First-principles data

gas-phase dissociative ionization e⁻ + AlMe(iBu) → Al(iBu)⁺ + CH3 + 2 e⁻ by B2GP-PLYP-D3(BJ)//ωB97X-D3(BJ) (remark: not checked against measurements) -> minimum energy thermochemically required for the reaction at 0 K 9.04 eV
heavily arsenic-doped silicon (Fd-3m, 3.12% of sites substituted, 1.5×10²¹ cm⁻³), periodic array of neutral dopants, at the undoped r2SCAN lattice, no spin-orbit coupling by r2SCAN (remark: not checked against measurements) -> carrier group velocity at the Fermi surface divided by that of the pristine host band, corrected for the array's zone folding 0.99, Bloch character of the unfolded band at the Fermi energy 89 %, proportion of the band's wavefunction weight on As sites at E = EF 6.8 %, Fermi-surface band character from the original atom on the dopant site, before substitution 3.1 %
the gas-phase dissociation GaH3(NHMe2) → GaH2(NHMe2) + H by CCSD(T)//ωB97X-D3(BJ) (remark: not checked against measurements) -> BDE at 0 K 3.58 eV
reaction Ir(C2H4)(Cp)* → Ir(C2H4)* + (Cp)* on Ir(211) by RPBE//rev-vdW-DF2 (remark: no saddle, as the path falls straight to the products; the top lies below the separated reactants or products) -> Ea along the proposed path (from the adsorbed reactant) -0.06 eV